Task: estimate the r2SCAN result for the H interstitial in Ni<sub>16</sub>GaSi<sub>31</sub> (I-43m).
Answer: single-atom hydrogen binding energy in the host -1.76 eV, relaxation volume of one H interstitial 5.0 Å^3 and change in total magnetic moment of the cell on adding one H atom 0.00 μ_B

Task: estimate the r2SCAN result for Co4Ni5Pt9 (Cmmm).
Answer: average volume per atom 13.2 Å³ per atom

Q: What does r²SCAN+rVV10 give for BaZn<sub>2</sub>As<sub>2</sub> (P-3m1)?
A: The ΔH<sub>f</sub> is -0.80 eV atom⁻¹.

Q: What does r2SCAN give for NaCaScGeO<sub>5</sub> (Cmme)?
A: The bulk modulus is 110 GPa.

Task: estimate the RPA on RPBE's orbitals, for r²SCAN's lowest face result for Mg<sub>2</sub>OS (Pmmn).
Answer: surface energy γ (RPA) 0.74 J/m2

Task: estimate the r²SCAN+rVV10 result for Sr<sub>5</sub>Bi<sub>2</sub>Te<sub>2</sub> (R3).
Answer: average volume per atom 36.9 Å³ per atom

Task: estimate the r²SCAN+rVV10 result for NaAlSnP<sub>2</sub> (R3m).
Answer: bulk modulus 47 GPa

Q: What does PBEsol give for KAgIn<sub>2</sub>S<sub>4</sub> (I-42m)?
A: The bulk modulus is 46 GPa.